DFT results

| formula | symmetry | theory | bulk elastic modulus [GPa] |
|---|---|---|---|
| Ca4GeN4 | P21/c | DFT-r2SCAN | 91 |
| tetragonal ordered RhIn0.5Al0.5 | P4/mmm | DFT-r2SCAN | 189 |
| monoclinic ordered ZnGeSb0.5P1.5 | C2 | DFT-r2SCAN | 74 |
| monoclinic BaAl4Se7 | Pc | DFT-PBEsol | 31 |
| orthorhombic Ti3Zn2Ga | Cmmm | DFT-PBEsol | 126 |
| trigonal Y3C2 | P-3m1 | r2SCAN+D4 | 58 |
| SmBiOS2 | P4/nmm | r2SCAN+rVV10 | 71 |
| tetragonal Fe3GaSi2 | P4/mmm | DFT-r2SCAN | 248 |